First-principles data

Within GGA-PBE, CSi9 (Cm) (-2.4% uniaxial strain along [001]) is found to have a DOS within ~0.2 eV of EF of 0.043 states/eV per atom, an E(ε) − E(0) of 6.775 meV atom⁻¹ and a uniaxial stress σ (positive in tension) of -4.975 GPa.
HfTi₂N₃ (P3̄m1, No. 164) was studied in GGA-PBE, where its DOS within ~0.2 eV of EF equals 0.344 states/eV per atom.
GdFeO3 (Pm-3m) (at 20 GPa) was studied in GGA-PBEsol, where its DOS within ~0.2 eV of EF equals 0.549 states/eV per atom, its spin polarisation near the Fermi level equals -70.28 % and its maximum site-projected spin moment equals 6.724 μ_B.
Li₂PtCd (F4̄3m, No. 216) was studied in r²SCAN, where its DOS within ~0.2 eV of EF equals 0.291 states/eV per atom, its ⟨vF⟩ equals 8.136 10⁵ m/s, its G_VRH equals 14.02 GPa, its VRH Young's modulus equals 39.53 GPa, its elastic constant C11 equals 76.25 GPa and its elastic constant C12 equals 71.48 GPa.
delta-Pd2Al3 (P-3m1) (+1.5% biaxial strain in the (11-20) plane) was studied in GGA-PBE, where its DOS within ~0.2 eV of EF equals 0.234 states/eV per atom.
CaCuP (P63/mmc) was studied in r²SCAN, where its DOS within ~0.2 eV of EF equals 0.099 states/eV per atom.
CoPd₂Ni (P3m1, No. 156) was studied in r²SCAN, where its DOS within ~0.2 eV of EF equals 1.085 states/eV per atom, its ⟨vF⟩ equals 3.048 10⁵ m/s, its spin polarisation near the Fermi level equals -71.51 % and its maximum site-projected spin moment equals 2.092 μ_B.
TaHfC₂ (P6̄m2, No. 187) (in the unit cell of TaNbC₂) was studied in SCAN, where its DOS within ~0.2 eV of EF equals 0.251 states/eV per atom and its ⟨vF⟩ equals 6.729 10⁵ m/s.
Within PBE+rVV10L, MnNi2Zn (Pmmm) (+4.5% shear strain between [010] and [100]) is found to have a DOS within ~0.2 eV of EF of 0.438 states/eV per atom, a ⟨vF⟩ of 4.513 10⁵ m/s, a spin polarisation near the Fermi level of 3.09 %, a maximum site-projected spin moment of 3.372 μ_B, an E(ε) − E(0) of 9.122 meV atom⁻¹ and a τ_shear of 5.431 GPa.
alpha-MnTe (P63/mmc) (+1.6% biaxial strain in the (0001) plane) was studied in WC, where its DOS within ~0.2 eV of EF equals 0.153 states/eV per atom, its ⟨vF⟩ equals 2.558 10⁵ m/s and its maximum site-projected spin moment equals 4.097 μ_B. Experimentally, unstrained MnTe (NiAs type, P63/mmc) has an ordered moment of 5 μB (for Mn).
Within GGA-PBEsol, Pd2GeSi (P21/m) (+4.5% shear strain between [001] and [100]) is found to have a DOS within ~0.2 eV of EF of 0.289 states/eV per atom, an E(ε) − E(0) of 9.078 meV atom⁻¹ and a τ_shear of 4.288 GPa.
CsHg₄As₃ (P4/mmm, No. 123) was studied in GGA-PBEsol (remark: doubtful: it relaxed to a cell whose proportions differ from the given one's by over 8%), where its DOS within ~0.2 eV of EF equals 0.300 states/eV per atom.
ScPd₂In (Fm3̄m, No. 225) (in the unit cell of ScAg₂In) was studied in GGA-PBE, where its DOS within ~0.2 eV of EF equals 0.563 states/eV per atom, its ⟨vF⟩ equals 6.183 10⁵ m/s, its G_VRH equals 27.52 GPa, its VRH Young's modulus equals 73.22 GPa, its elastic constant C11 equals 93.42 GPa and its elastic constant C12 equals 61.15 GPa.
Co₃Ag₃Sn₂ (Pmm2, No. 25) was studied in GGA-PBE, where its DOS within ~0.2 eV of EF equals 1.036 states/eV per atom, its spin polarisation near the Fermi level equals -60.80 % and its maximum site-projected spin moment equals 1.414 μ_B.
Within GGA-PBE, ordered Hf₀.₅Ti₀.₅Ge (R3̄m, No. 166) is found to have a DOS within ~0.2 eV of EF of 0.284 states/eV per atom, a ⟨vF⟩ of 3.938 10⁵ m/s, a free-carrier plasma energy averaged over all directions of 2.388 eV, a Drude ħω_p (ab-plane component) of 2.267 eV, a c-axis unscreened plasma energy of 2.613 eV and a direction-averaged resistivity scaling figure of merit (ρ0λ) of 36.92 10⁻¹⁶ Ω m².
NbAs (P6₃mc, No. 186) was studied in revTPSS (remark: doubtful), where its DOS within ~0.2 eV of EF equals 0.623 states/eV per atom.
Within GGA-PBEsol, Ga4PAs2Sb (R3m) (remark: doubtful) is found to have a DOS within ~0.2 eV of EF of 0.025 states/eV per atom.
Hf₂MoSi₆ (I4/mmm, No. 139) (in the unit cell of W₂MoSi₆) was studied in DFT-LDA, where its DOS within ~0.2 eV of EF equals 0.508 states/eV per atom.
Within GGA-PBEsol, LaRhIn5 (P4/mmm) is found to have a DOS within ~0.2 eV of EF of 0.344 states/eV per atom.
Within GGA-PBE, a sheet of GeSe2 (+1.6% biaxial strain in its plane) is found to have a DOS within ~0.2 eV of EF of 0.248 states/eV per atom.
SiGe₂C (P4̄m2, No. 115) was studied in revPBE, where its DOS within ~0.2 eV of EF equals 0.062 states/eV per atom.
ZrSnS₂Se₂ (Pm, No. 6) was studied in PBE+D3(BJ), where its DOS within ~0.2 eV of EF equals 0.170 states/eV per atom.
Within DFT-LDA, Ge2As2O5 (P-3m1) is found to have a DOS within ~0.2 eV of EF of 0.059 states/eV per atom.
Within r²SCAN, ordered Hf₀.₅Zr₀.₅N (P4/mmm, No. 123) (-1% uniaxial strain parallel to [100]) is found to have a DOS within ~0.2 eV of EF of 0.302 states/eV per atom, a ⟨vF⟩ of 10.33 10⁵ m/s, an E(ε) − E(0) of 1.359 meV atom⁻¹ and a uniaxial stress σ (positive in tension) of -3.635 GPa.